Computed values

Mo(CH2CHCH2)Cp(CO)2 adsorbed on Mo(110) precovered with 1.7 CH2CHCH2 per nm², 1.75 nm² cell by rev-vdW-DF2 (remark: this method missed its lab check on clean surfaces; an adsorbed state may be short-lived; it may split as it lands) => adsorption energy relative to that on the clean surface (positive = destabilized) 0.40 eV